Relaxed structures from a DFT study of the aqueous oxidation of the Si-Si bond of Si(SiH3)F2-SiH3 (a cluster model of silicon) by H2O2; 2 further explicit waters, multistep oxidation

They can include metastable forms and fragments. Learned potentials proposed many of the starting structures.

The reactants' complex (2 F, 12 H, 4 O and 3 Si atoms, singlet), relaxed in B3LYP-D4 in a continuum of water:
21
pbc="F F F"
F 2.493 -1.426 1.965
Si 1.453 -0.573 1.025
F 0.919 0.541 2.098
Si -0.306 -2.044 0.49
Si 2.746 0.482 -0.634
O -0.199 0.878 -0.635
O -0.761 2.121 -0.181
O -2.012 0.048 -2.416
O -1.897 1.34 2.146
H -0.024 -3.394 1.045
H -0.428 -2.148 -0.986
H -1.578 -1.538 1.062
H 2.579 1.953 -0.557
H 4.183 0.151 -0.428
H 2.337 -0.016 -1.97
H -0.857 0.568 -1.32
H -1.232 1.85 0.655
H -1.828 -0.872 -2.669
H -1.987 0.542 -3.251
H -1.102 0.947 2.543
H -2.5 0.59 2.02

The products' complex (2 F, 12 H, 4 O and 3 Si atoms, singlet), relaxed in B3LYP-D4 in a continuum of water:
21
pbc="F F F"
F 0.586 1.688 0.776
Si 0.325 0.377 1.696
F -0.046 1.08 3.112
Si 2.211 -0.954 2.017
Si -1.853 -1.303 0.162
O 1.17 -0.626 -0.799
O -1.048 -0.326 1.231
O 0.167 0.888 -2.867
O -1.255 2.633 -1.266
H 2.466 -1.075 3.476
H 1.959 -2.301 1.455
H 3.385 -0.324 1.37
H -1.125 -2.58 -0.008
H -2.005 -0.615 -1.138
H -3.186 -1.561 0.752
H 0.817 -0.119 -1.571
H -0.441 0.372 -3.418
H -0.411 1.515 -2.368
H 1.187 -1.55 -1.088
H -2.15 2.316 -1.072
H -0.752 2.463 -0.451

An intermediate (2 F, 12 H, 4 O and 3 Si atoms, singlet), relaxed in B3LYP-D4 in a continuum of water:
21
pbc="F F F"
F 1.968 0.948 1.618
Si 1.06 0.119 0.408
F 0.434 1.588 -0.114
Si 2.982 -0.589 -0.753
Si -0.067 -1.09 2.099
O -0.083 -0.721 -0.822
O 0.228 -0.385 -2.202
O -2.326 2.069 0.071
O -2.531 -0.314 -0.759
H 2.78 -1.85 -1.514
H 4.098 -0.823 0.206
H 3.452 0.454 -1.709
H 0.926 -1.945 2.805
H -1.173 -1.971 1.637
H -0.629 -0.141 3.101
H -2.658 2.742 -0.544
H -0.071 0.541 -2.276
H -1.351 2.139 0.036
H -2.557 0.669 -0.419
H -2.987 -0.876 -0.107
H -1.491 -0.566 -0.761
